Task: estimate the HSE06@PBE result for monoclinic NaOH.
Answer: calculated minimum direct band gap 4.843 eV

Q: What does MACE-MPA-0+D3(BJ) (machine-learned potential) give for a neutral vacancy on the O sublattice (VO) in ordered Mg0.5Zn0.5O (P-4m2) (32-atom cell, from the pure elements)?
A: The energy of formation is 5.4 eV.

Task: estimate the r2SCAN meta-GGA result for the (10-10) face of Cl2 Cs1 I1 (R-3m) (3.6 Å film).
Answer: valence band maximum below the vacuum level 6.9 eV

Q: What does DFT (PBEsol) give for a neutral Se-on-Cd antisite (next to 3 Se and 1 Te) in Cd3Se2Te (Cmc21) (36-atom cell, from the pure elements)?
A: The energy of formation is 2.4 eV.